First-principles data

Compound  Space group  Case  Functional  Remark  Result
AgFeI4  I-4  Se substituting for I, 12.5% Se  WC  not the ground state  net magnetic moment of the simulation cell (spin only) 8.975 Bohr magnetons; highest spin moment of any atom 3.369 Bohr magnetons
sinoite (Si2N2O)  -  Nb_Si, 1/16 substitution  r²SCAN+rVV10  -  net magnetic moment of the simulation cell (spin only) 1 Bohr magnetons